Simulation summary

the triiron boride (010) surface (Pnma) (6.5 Å film) was studied in r2SCAN meta-GGA, where its net moment equals 1.98 μB/atom.
CoAg (P-3m1) was studied in EAM (force field), where its volume equals 14.3 Å³/atom.
CdSn3Te4 (P4/mmm) was studied in HISS (remark: doubtful), where its density of states within about 0.4 eV of the Fermi level equals 0.092 states/eV per atom.
Within HSE06 hybrid DFT, Co substituting for Cr (site 1 of 2) in HfNb2Cr2N5 (R3m) (1 in 8) (remark: doubtful: the cells may differ in a second way, such as a distortion that only some of them made, so their differences needn't come from the stated change) is found to have a net spin moment of the cell of 19.7 μB.